First-principles data

4H-SiC by GW (G₀W₀@PBE) -> computed band gap 3.12 eV; vs experiment: band gap 3.26 eV (4H, indirect)
Zn$_{3}$In [Pmm2, no. 25] by PBEsol -> computed band gap 0.00 eV